DFT results

Compound; System; Theory; Remark; Result
bilayer of MoSiGeN4 (N-Ge-N-Mo-N-Si-N from the bottom) on MoSi2N4 in AbBcBbA AcCbCcA stacking; site letters run upward, cations lowercase and anions uppercase, layers constrained to equal in-plane lattice constants; r2SCAN+rVV10; not checked against measurements; "energy relative to the AbBcBbA BaAcAaB stacking 84.51 meV per unit cell; distance from the top atomic plane of the lower layer to the bottom atomic plane of the upper layer 3.416 Å; ΔV (top vacuum − bottom vacuum) 570.9 mV"
a bilayer of MoSiGeN4 (N-Ge-N-Mo-N-Si-N from the bottom) on MoSiGeN4 (N-Si-N-Mo-N-Ge-N from the bottom) midway between AbBcBbA BaAcAaB and AbBcBbA CbBaBbC stacking; sites lettered from the bottom, anions in capitals; rev-vdW-DF2; not checked against measurements; "energy relative to the AbBcBbA BaAcAaB stacking 27.12 meV per unit cell; distance from the top atomic plane of the lower layer to the bottom atomic plane of the upper layer 2.989 Å"
bilayer of MoSiGeN4 (N-Si-N-Mo-N-Ge-N from the bottom) on WSi2N4 midway between AbBcBbA BaAcAaB and AbBcBbA CbBaBbC stacking; site letters run upward, cations lowercase and anions uppercase, layers constrained to equal in-plane lattice constants; optB86b-vdW; not checked against measurements; "energy relative to the AbBcBbA BaAcAaB stacking 35.39 meV per unit cell; distance from the top atomic plane of the lower layer to the bottom atomic plane of the upper layer 3.083 Å; ΔV (top vacuum − bottom vacuum) -566.2 mV"